{"formula": "BLa3N", "sg": "Pnma", "xc": "r2SCAN meta-GGA", "shear modulus of elasticity [GPa]": 25, "Young's modulus [GPa]": 66}
{"formula": "Hg3Mo8Se16", "sg": "P-3m1", "xc": "r²SCAN+rVV10", "shear modulus of elasticity [GPa]": 23, "Young's modulus [GPa]": 58}
{"formula": "Ca4NiAu3", "sg": "Cm", "xc": "r2SCAN meta-GGA", "shear modulus of elasticity [GPa]": 23, "Young's modulus [GPa]": 60}
{"formula": "Co2ScSi2", "sg": "I4/mmm", "xc": "r2SCAN meta-GGA", "shear modulus of elasticity [GPa]": 106, "Young's modulus [GPa]": 263}
{"formula": "LaN2Y", "sg": "Pna21", "xc": "r2SCAN meta-GGA", "shear modulus of elasticity [GPa]": 27, "Young's modulus [GPa]": 75}
{"formula": "Al2OsRu2Ti", "sg": "P4/mmm", "xc": "r2SCAN meta-GGA", "shear modulus of elasticity [GPa]": 117, "Young's modulus [GPa]": 301}
{"formula": "Ga7Sn8Ti20", "sg": "C2/m", "xc": "r2SCAN meta-GGA", "shear modulus of elasticity [GPa]": 71, "Young's modulus [GPa]": 176}
{"formula": "TlGaThSe4", "sg": "P4/nbm", "xc": "r2SCAN meta-GGA", "shear modulus of elasticity [GPa]": 17, "Young's modulus [GPa]": 44}
{"formula": "C2TiV", "sg": "P63/mmc", "xc": "r2SCAN meta-GGA", "shear modulus of elasticity [GPa]": 155, "Young's modulus [GPa]": 392}
{"formula": "Au9In7Th8", "sg": "F-43m", "xc": "r2SCAN meta-GGA", "shear modulus of elasticity [GPa]": 30, "Young's modulus [GPa]": 81}
{"formula": "Na8Li2H(CH3)(CN2)4", "sg": "P-1", "xc": "r²SCAN+rVV10", "shear modulus of elasticity [GPa]": 20, "Young's modulus [GPa]": 51}
{"formula": "Al7As5Se3", "sg": "Pmc21", "xc": "r²SCAN+rVV10", "shear modulus of elasticity [GPa]": 33, "Young's modulus [GPa]": 83}
{"formula": "AuBiNb6", "sg": "Cmcm", "xc": "r2SCAN meta-GGA", "shear modulus of elasticity [GPa]": 29, "Young's modulus [GPa]": 81}
{"formula": "AgO3Pa", "sg": "Pnma", "xc": "r2SCAN meta-GGA", "shear modulus of elasticity [GPa]": 37, "Young's modulus [GPa]": 101}
{"formula": "SiTi", "sg": "Cmcm", "experiment": "SiTi (Pnma): Young's modulus = 214.84 GPa", "xc": "r2SCAN meta-GGA", "shear modulus of elasticity [GPa]": 99, "Young's modulus [GPa]": 244}
{"formula": "InLiMg3O5", "sg": "Cm", "xc": "r²SCAN+rVV10", "shear modulus of elasticity [GPa]": 109, "Young's modulus [GPa]": 264}
{"formula": "H-phase AlCTi2", "experiment": "shear modulus = 116 GPa (ceramic), Young's modulus = 277 GPa (MAX phase)", "xc": "r2SCAN meta-GGA", "shear modulus of elasticity [GPa]": 123, "Young's modulus [GPa]": 289}
{"formula": "Hf3O10Se2Zr3", "sg": "Pc", "xc": "r²SCAN+rVV10", "shear modulus of elasticity [GPa]": 88, "Young's modulus [GPa]": 224}
{"formula": "Sr2C3", "sg": "C2/m", "xc": "r2SCAN meta-GGA", "shear modulus of elasticity [GPa]": 21, "Young's modulus [GPa]": 58}
{"formula": "Ra2P", "sg": "R-3m", "xc": "r²SCAN+D4", "shear modulus of elasticity [GPa]": 5, "Young's modulus [GPa]": 13}
{"formula": "Al2Cu3Y", "sg": "Cmmm", "xc": "r2SCAN meta-GGA", "shear modulus of elasticity [GPa]": 69, "Young's modulus [GPa]": 172}
{"formula": "AlBiMn2O8Pb", "sg": "Cm", "xc": "r²SCAN+U+rVV10", "shear modulus of elasticity [GPa]": 47, "Young's modulus [GPa]": 121}
{"formula": "Cd2S4Si", "sg": "I-4", "xc": "r²SCAN+rVV10", "shear modulus of elasticity [GPa]": 21, "Young's modulus [GPa]": 53}
{"formula": "AlF7Pd", "sg": "P21/c", "xc": "r²SCAN+rVV10", "shear modulus of elasticity [GPa]": 31, "Young's modulus [GPa]": 74}